HfZr3O8 in I-42m | HSE06 | electronic permittivity 4.66 | refractive index 2.16 | birefringence 0.105 | reflectance below the gap 0.135 | electronic polarisability 17.7 Å³ per formula unit
C4H7KO6 in Cc | HSE06 | electronic permittivity 2.29 | refractive index 1.51 | birefringence 0.078 | reflectance below the gap 0.042 | electronic polarisability 12.4 Å³ per formula unit
tetragonal La₄Ni₃O₈ (La438) in I4/mmm | PBEsol+U | electronic permittivity 6.75 | ionic permittivity 20.7 | refractive index 2.60 | birefringence 0.367 | reflectance below the gap 0.197 | electronic polarisability 32.0 Å³ per formula unit
cubic SnTiBa₂O₆ in Fm3̄m | r2SCAN | electronic permittivity 4.87 | ionic permittivity 25.0 | refractive index 2.21 | birefringence 0.000 | reflectance below the gap 0.142 | electronic polarisability 18.0 Å³ per formula unit
orthorhombic ScLa₂SbO₇ in Imma | HSE06 | electronic permittivity 3.97 | refractive index 1.99 | birefringence 0.015 | reflectance below the gap 0.110 | electronic polarisability 18.1 Å³ per formula unit
monoclinic MoSrSiO₅ in C2/c | r²SCAN+U and PBEsol+U | electronic permittivity 6.28 | ionic permittivity 11.4 | refractive index 2.51 | birefringence 1.364 | reflectance below the gap 0.184 | electronic polarisability 15.6 Å³ per formula unit
tetragonal VLaSrO₄ in I4mm | HSE06 | electronic permittivity 4.46 | refractive index 2.11 | birefringence 0.025 | reflectance below the gap 0.128 | electronic polarisability 12.1 Å³ per formula unit
BaAgPdF6 in P1 | r²SCAN and HSE06 | electronic permittivity 3.04 | ionic permittivity 8.26 | refractive index 1.74 | birefringence 0.083 | reflectance below the gap 0.073 | electronic polarisability 12.4 Å³ per formula unit
orthorhombic SiTe (silicon monotelluride) in Cmc2₁ | r²SCAN and r²SCAN+rVV10 | electronic permittivity 10.7 | ionic permittivity 2.32 | refractive index 3.27 | birefringence 0.464 | reflectance below the gap 0.282 | electronic polarisability 10.4 Å³ per formula unit
monoclinic SnMgNd₂O₆ in P2₁/c | r2SCAN | electronic permittivity 4.11 | ionic permittivity 12.9 | refractive index 2.03 | birefringence 0.050 | reflectance below the gap 0.115 | electronic polarisability 15.4 Å³ per formula unit
hexagonal HfAg₂F₆ in P6̄2m | HSE06 | electronic permittivity 2.81 | refractive index 1.68 | birefringence 0.007 | reflectance below the gap 0.064 | electronic polarisability 10.0 Å³ per formula unit
orthorhombic RuCuF₅ in Imm2 | PBEsol+U (remark: has imaginary modes) | electronic permittivity 3.42 | refractive index 1.85 | birefringence 0.339 | reflectance below the gap 0.089 | electronic polarisability 10.7 Å³ per formula unit | highest polar longitudinal frequency 687 cm-1